When the point defect Cl(C) in Ti₃CN₂ in #11 (1 in 4) is calculated with PET-OMAD-S (machine-learned potential), the ΔE_sub is 1.70 eV.
When the point defect Ag(Ir) (next to 6 Ir and 6 Ta) in Ta₄Ir₅ in #139 (1 in 15) is calculated with DFT-r2SCAN, the ΔE_sub is 2.66 eV.
When the point defect Cd(Ag) in Au₃AgSn₃ in #148 (1 in 4) is calculated with r2SCAN+D3(BJ), the ΔE_sub is -0.11 eV.
We ran BEEF-vdW on the point defect Mg(Si) in Ti₃C₂Si MAX phase (1 in 8) and found that its ΔE_sub is 1.43 eV.
When As substituting for P in Ag3PO4 in R3c (1 in 8) is calculated with DFT-PBEsol, the ΔE_sub is 3.65 eV.
We ran DFT-PBEsol on Ga substituting for Ni in ZrNi2Si2 in I4/mmm (1 in 10) and found that its ΔE_sub is 1.34 eV.
When the point defect Co(Ir) in Sc₂IrAg in #123 (1 in 8) is calculated with DFT-r2SCAN, the ΔE_sub is 2.05 eV.
We ran BEEF-vdW on the point defect Ta(Ti) in Ti₃Pd in #223 (1 in 24) (remark: doubtful: it includes the strain energy of another functional's geometry) and found that its ΔE_sub is 0.18 eV.
When Si substituting for Al (next to 2 P and 2 Sb) in In2AlPSb2 in Cm (1 in 6) is calculated with DFT-HSE06 (remark: doubtful: it includes the strain energy of another functional's geometry), the ΔE_sub is 1.88 eV.
When Ta substituting for Ti (site 1 of 2) in Ti3Rh in Cmcm (1 in 24) is calculated with BEEF-vdW (remark: doubtful: it includes the strain energy of another functional's geometry), the ΔE_sub is 0.24 eV.
When the point defect Zn(Al) (site 2 of 2) in ordered Ga₀.₂₅Al₀.₇₅N in #115 (1 in 24) is calculated with PET-OMat-S+D3(BJ) (machine-learned potential), the ΔE_sub is 3.69 eV.
We ran MS1 on the point defect Sn(Sb) in ordered Ga₀.₂₅Al₀.₇₅Sb in #121 (1 in 20) (remark: doubtful: it includes the strain energy of another functional's geometry) and found that its ΔE_sub is 1.16 eV.
When the point defect Eu(K) in KTlCl₂ in #160 (1 in 7) is calculated with DFT-HSE06 (remark: doubtful: it includes the strain energy of another functional's geometry), the ΔE_sub is -0.66 eV.
When the point defect Zn(Ga) in Ti₄GaGeN₂ in #187 (1 in 4) is calculated with r2SCAN+rVV10+SOC, the ΔE_sub is 0.67 eV.
When the point defect Co(Fe) in Fe₂TlS₂ in #139 (1 in 10) is calculated with PET-OMat-S (machine-learned potential), the ΔE_sub is 0.05 eV.
We ran DFT-r2SCAN on As substituting for P in Pa3P4 in I-43d (1 in 16) and found that its ΔE_sub is 0.38 eV.
We ran MACE-MPA-0 (machine-learned potential) on the point defect Au(Fe) in Hf₂Fe₃Pt in #194 (1 in 18) and found that its ΔE_sub is 0.44 eV.
When Ti substituting for W in Bi2WO6 in Aea2 (1 in 4) is calculated with mBEEF (remark: doubtful: it includes the strain energy of another functional's geometry), the ΔE_sub is 0.74 eV.
When the point defect Sb(Bi) in Ti₆NbBi in #38 (1 in 4) is calculated with DFT-r2SCAN, the ΔE_sub is -0.97 eV.
We ran DFT-HSE06 on the point defect Zn(In) in La₆In₂NO in #225 (1 in 8) (remark: doubtful: it includes the strain energy of another functional's geometry) and found that its ΔE_sub is 1.33 eV.
When the point defect Zr(Ca) (next to 4 Ag and 4 Zn) in Ca₃Ag₂Zn in #123 (1 in 12) is calculated with DFT (LDA) (remark: doubtful: it includes the strain energy of another functional's geometry), the ΔE_sub is 0.17 eV.
When the point defect W(Mo) in Ti₆MoFe in #139 (1 in 4) is calculated with r2SCAN+SOC (remark: doubtful: it includes the strain energy of another functional's geometry), the ΔE_sub is 0.54 eV.
When the point defect Mg(Si) in Fe₅B₂Si in #140 (1 in 4) is calculated with DFT-PBEsol (remark: doubtful: it relaxed to a cell whose proportions differ from the given one's by over 8%), the ΔE_sub is 3.28 eV.
We ran DFT-HSE06 on the point defect Pb(Pt) in Cu3Au-type TiPt₃ (1 in 24) and found that its ΔE_sub is 3.81 eV.
We ran r2SCAN+D3(BJ) on the point defect Bi(Hf) in HfCl₂Br₂ in #13 (1 in 6) and found that its ΔE_sub is 5.90 eV.
We ran DFT-r2SCAN on the point defect H(Ge) in hexagonal-diamond germanium in #194 (1 in 48) and found that its ΔE_sub is 2.28 eV.
We ran DFT-HSE06 on the point defect Al(Zn) in La₂ZnPtO₆ in #12 (1 in 4) (remark: doubtful: it includes the strain energy of another functional's geometry) and found that its ΔE_sub is -2.49 eV.
We ran DFT-HSE06 on the point defect As(P) in BaPdCu₅P₂ in #123 (1 in 8) and found that its ΔE_sub is 0.16 eV.
We ran PET-OMAD-S (machine-learned potential) on the point defect Au(In) in chalcopyrite silver indium telluride (1 in 8) and found that its ΔE_sub is 1.42 eV.
We ran MS-B86bl on the point defect Sb(Cr) in bcc chromium metal (1 in 32) and found that its ΔE_sub is 1.06 eV.
We ran vdW-DF2 on the point defect In(Tl) in SrTl₂O₂ in #166 (1 in 14) (remark: doubtful: it includes the strain energy of another functional's geometry) and found that its ΔE_sub is -0.12 eV.
When the point defect Se(N) in Yb₂CN₂O₂ in #164 (1 in 8) is calculated with rVV10 (remark: doubtful: it includes the strain energy of another functional's geometry), the ΔE_sub is 5.55 eV.